Calculated properties

Q: What does r²SCAN give for the (101) surface of Ca2Pt4P3 (I-4m2) (ending in Ca over Pt, Ca and P)?
A: The work function φ is 3.24 eV.

Q: What does r²SCAN give for a (100)-oriented NiRuGa2 surface (P4/mmm) (NiGa termination above RuGa)?
A: The work function φ is 5.02 eV.

Q: What does r²SCAN give for the (011) surface of BaPtAuAl5 (Imm2) (ending in Al over Pt)?
A: The work function φ is 4.39 eV.

Q: What does r²SCAN give for a (001)-oriented CaBi2RhO6 surface (P2_1/c) (half a plane of BiO termination above O)?
A: The work function φ is 4.33 eV.

Q: What does r²SCAN give for a (100)-oriented Ta4NiP surface (P4/mcc) (P termination above Ta)?
A: The work function φ is 4.39 eV.

Task: estimate the r²SCAN result for the (100) surface of DyNiSb2 (P4/nmm) (ending in DyNiSb2 over DyNiSb2).
Answer: work function φ 4.15 eV

Task: estimate the r²SCAN+rVV10 result for a (001)-oriented CuTiSn2S5 surface (Cmc2_1) (S termination above Cu, S and Ti).
Answer: work function φ 5.63 eV

Q: What does r²SCAN give for a (051)-oriented Cu2SnO3 surface (Imm2) (CuO termination above Cu)?
A: The work function φ is 4.90 eV.

Q: What does r²SCAN give for the (20-1) surface of Ba2Ca2Ni3C5 (C2/m) (ending in NiC over Ba)?
A: The work function φ is 3.28 eV.

Q: What does r²SCAN give for the (310) surface of UFe4P12 (Im-3) (ending in 2 P over U (out of UFe2), P, 2 P and 2 Fe)?
A: The work function φ is 4.48 eV.

Task: estimate the r²SCAN result for a (10-10)-oriented Mo15S19 surface (P6_3/m) (S (out of MoS) termination above 2 S, 2 Mo (out of 3 Mo), Mo (out of 3 Mo), 2 S, Mo (out of MoS) and 2 S).
Answer: work function φ 5.52 eV

Q: What does r²SCAN give for a (10-1)-oriented Y6PtS5 surface (C2/m) (Y6PtS5 termination above Y6PtS5)?
A: The work function φ is 2.73 eV.

Task: estimate the r²SCAN result for a (001)-oriented Ta3Mo3N4 surface (P4mm) (N termination above Mo).
Answer: work function φ 3.55 eV

Task: estimate the r²SCAN result for a (100)-oriented EuHg surface (Pm-3m) (Hg termination above Eu).
Answer: work function φ 3.95 eV

Q: What does r²SCAN+rVV10 give for a (100)-oriented PtPb3Bi surface (P4_2/mnm) (Pb termination above Bi and Pb)?
A: The work function φ is 3.93 eV.

Q: What does r²SCAN give for a (100)-oriented ZrCuGa2 surface (P4/mmm) (ZrGa termination above CuGa)?
A: The work function φ is 3.69 eV.

Q: What does r²SCAN give for a (20-21)-oriented ScRh6P4 surface (P-6) (P termination above Rh)?
A: The work function φ is 4.65 eV.

Task: estimate the r²SCAN result for a (010)-oriented NiPd4Al surface (Cmmm) (2 Pd termination above NiAl).
Answer: work function φ 4.75 eV

Task: estimate the r²SCAN result for a (121)-oriented ThCr2B6 surface (Immm) (2 B termination above CrB).
Answer: work function φ 4.07 eV

Q: What does r²SCAN give for a (010)-oriented SrSn4 surface (Cmcm) (half a plane of Sn termination above Sn)?
A: The work function φ is 3.69 eV.

Task: estimate the r²SCAN result for the (001) surface of In3Sn (P4/mmm) (ending in InSn over 2 In).
Answer: work function φ 4.14 eV

Q: What does r²SCAN give for the (101) surface of La2Co3NiP4 (P-4m2) (ending in 1.5 La (out of 2 La) over CoP)?
A: The work function φ is 2.27 eV.

Task: estimate the r²SCAN result for the (101) surface of ScIrGe (Pnma) (ending in ScGe over Sc).
Answer: work function φ 3.55 eV

Task: estimate the r²SCAN result for a (10-10)-oriented surface of AlB2 (aluminum diboride) (P6/mmm) (half a plane of Al termination above B).
Answer: work function φ 4.07 eV